Calculated properties

intermetallic Ba3Sr3Ca (P6_3/m) was studied in r2SCAN, where its volume per atom equals 58.3 Å³ per atom.
S substituting for F in LuF3 (Pm-3m) (1 in 24) was studied in r²SCAN+rVV10, where its substitution energy equals 5.42 eV.
Within BEEF-vdW, vanadium at the Bi position (next to 3 S) in Bi3Te2S (P-3m1) (substitution level 1/18) (remark: doubtful: the moment doesn't fit the electron count, so bands are partly filled on this k-mesh) is found to have a net spin magnetization integrated over the cell of 2.221 μ_B and a maximum site-projected spin moment of 1.978 μ_B.
Within HSE06, the intermetallic MoRhCo2 (11-20) surface (P3m1) (film thickness 4.0 Å) is found to have a calculated band gap of 0.00 eV.